DFT results

copper thiophosphate (Pmn2_1, no. 31), neutral interstitial P, relative to the pure elements, supercell of 32 atoms; PBE+D3 (remark: doubtful: it includes the strain energy of another functional's geometry); formation energy: 1.77 eV
GeSi2C2Sn(11-20) surface (P3m1, no. 156), t_film = 5.2 Å; GGA-PBE (remark: doubtful: it includes the strain energy of another functional's geometry); surface energy per unit area: 0.86 J m-2
TaWMo(010) surface (Fmm2, no. 42), t_film = 6.9 Å; GGA-PBE; surface energy per unit area: 2.93 J m-2
Sr4Ca4Sn3Ge (Pm, no. 6); revTPSS; harmonic average of the effective mass of holes over crystal directions: 0.351 m₀
corderoite (Hg3S2Cl2), Se substitutional on Cl, 12.5% Se doping; r²SCANh; computed electronic gap between occupied and empty levels: 1.558 eV; total spin magnetic moment of the cell: 1 Bohr magnetons; largest local magnetic moment (spin contribution): 0.485 Bohr magnetons
Ni (Fm-3m), (110) surface, 11.2 Å film; GGA-PBEsol (remark: doubtful: it includes the strain energy of another functional's geometry); surface energy per unit area: 3.14 J m-2 [experimental value: Ni (Fm-3m): mean surface energy 1.73 J/m²]
t-tellurium, substitutional I, 1/27 substitution; LDA (remark: doubtful: it includes the strain energy of another functional's geometry); substitution energy: -0.26 eV
cadmium telluride; PET-OMat-S (machine-learned potential); polycrystalline shear modulus in the Voigt-Reuss-Hill approximation: 12.80 GPa; VRH Young's modulus: 34.14 GPa; stiffness matrix element C11: 44.24 GPa; stiffness matrix element C12: 29.27 GPa; stiffness matrix element C44: 18.32 GPa; Voigt-Reuss-Hill Poisson ratio ν_VRH: 0.334 [experimental value: shear modulus 14.2 GPa, Young's modulus 37 GPa (zincblende), C11 53.8 GPa (zinc blende, 298 K), C12 36.5 GPa (single crystal, 293 K, ultrasonic), C44 19.6 GPa (zinc blende), Poisson's ratio 0.41 (zincblende)]
CoPd(11-20) surface (P-6m2, no. 187), t_film = 6.6 Å; GGA-PBE (remark: doubtful: it includes the strain energy of another functional's geometry); surface energy per unit area: 1.91 J m-2
carbon (Fmmm, no. 69), two-dimensional crystal, 2 layers thick; rVV10; cleavage energy Ecl: 0.44 J m-2
Cd2HgSTe2(010) surface (Imm2, no. 44), t_film = 8.9 Å; WC; ionization potential (IP): 5.20 eV
orthorhombic strontium stannate(100) surface (Pnma, no. 62), t_film = 11.6 Å; rigid-ion Morse (force field) (remark: doubtful); surface energy per unit area: 1.71 J m-2